DFT results

* ε-SnAg3, isolated Au solute atom: r2SCAN meta-GGA heat of solution of Au on Ag's site -0.16 eV, heat of solution of Au on Ag's site at saturation 0.13 eV, change of volume by one atom of Au on Ag's site 0.2 Å³, binding energy of Au on Ag's site with a vacancy 0.06 eV